Calculated properties

r2SCAN predicts that GeSe2O6 in P21/c (-0.5% biaxial strain in the (100) plane) has a volume per atom of 14.0 Å3/atom.

r2SCAN predicts that cadmium zinc tin arsenide (CdZnSn2As4) in I-4 (at 6 GPa) has a calculated energy band gap of 0.49 eV.

PBEsol gives hafnium silicide (Hf2Si) in I4/mcm (remark: without LO-TO splitting) a maximum zone-center phonon frequency (no LO-TO splitting) of 353 cm^-1.

PET-OMat-S (machine-learned potential) predicts that barium copper silver oxide (Ba2Cu3AgO4) in C2/m (at 3 GPa) has a lowest zone-center optical phonon frequency (negative if imaginary) of 29.54 cm^-1.